Computed values

ScBN2 (Amm2) by rVV10 => cell volume per atom 11.6 Å³/atom
Co3Au2Ag3Sn4 (#10) by r2SCAN+rVV10 (remark: doubtful: it includes the strain energy of another functional's geometry) => ΔEf 0.14 eV atom⁻¹
Sc3NO3 (#166) by PBEsol+U => me* 0.62 mₑ
InAu7O4 (#12), +2% biaxial strain in the (100) plane by PBE => lattice parameter b 6.738 Å, lattice parameter c 10.16 Å, mass per unit volume 10.99 g/cm³, relative change in the (100) interplanar spacing -3.444 %
SrHfO3 (P4/mbm) by MACE-MPA-0+D3(BJ) (machine-learned potential) => cell volume per atom 13.7 Å³/atom
Ge2SiC (#115), -2% biaxial strain in the (100) plane by PBEsol+D3(BJ) => theoretical Eg 0.00 eV
Hf3N2O3 (#63), -2.25% uniaxial strain along [100], other dimensions held by vdW-DF-cx => hole effective mass (harmonic mean over directions) 0.858 mₑ
Cd2As3I (C2/c) by PBE => ΔEf -0.24 eV atom⁻¹